According to DFT (r2SCAN), NdNiIn4 (Cmcm) has a partial DOS of Nd 5d states at EF per eV and Nd atom of 0.59, a partial DOS of Ni 3d states at EF per eV and Ni atom of 0.38, a partial DOS of In 5s states at EF per eV and In atom of 0.056 and a partial DOS of In 5p states at EF per eV and In atom of 0.22.
According to r2SCAN+U+rVV10, BaMnSn2Br8 (P-1) has a number of 5p electrons per tin atom in filled states of 1.5, a number of 4p electrons per bromine atom in filled states of 5.5 and a Br 4p-band center vs. VBM (occupied states) of -1.94 eV.
At the DFT (r2SCAN) level, Na3La2(BO3)3 (Amm2, #38) shows an average net Bader charge per Na atom of 0.89 e, an average net Bader charge per La atom of 2.22 e, an average net Bader charge per B atom of 2.39 e and an average net Bader charge per O atom of -1.59 e.
According to DFT (r2SCAN), Ti2VZnN (P4/mmm) has a product of resistivity and electron mean free path along the least favourable axis of 71.5 ×10⁻¹⁶ Ω m².